Calculated properties

compound, theory, remark, static dielectric constant ε0
Si₀.₅K₀.₃Na₀.₁₁P₀.₀₉O₁.₄₃ glass, r2SCAN meta-GGA, a learned potential made the glass, 5.99
amorphous Sb40S48Te12, r2SCAN meta-GGA, a learned potential made the glass, 27.9
La₀.₅Zr₀.₃₁Hf₀.₁₉O₁.₇₅ glass, r2SCAN meta-GGA, a learned potential made the glass, 22.7
amorphous Zr53Pb47 oxide, r2SCAN meta-GGA, a learned potential made the glass, 22.5